First-principles data

We ran PBEsol on r2SCAN+rVV10 geometries on an unsupported 6-cation-layer ZrO₂ (100) slab cleaved from the centrosymmetric orthorhombic Pbcn phase (indices for (a, b, c) = (5.0, 5.6, 5.2) Å, 1 H₂O(ads) per 29 Å² on each side) (remark: not checked against measurements; the Pbcn crystal isn't quite a minimum; sensitive to the arrangement of H) and found that its absolute vacuum-level difference between the two surfaces is 0.00 eV.
We ran LDA on r2SCAN+rVV10 geometries on a free-standing (-111) film of 5 cation layers cut from monoclinic (P21/c) HfO2 (with 5 H2O taken up on each face per 44 Å² cell) (remark: not checked against measurements; some molecules are loosely bound and turn easily; sensitive to the arrangement of H) and found that its absolute vacuum-level difference between the two surfaces is 0.00 eV.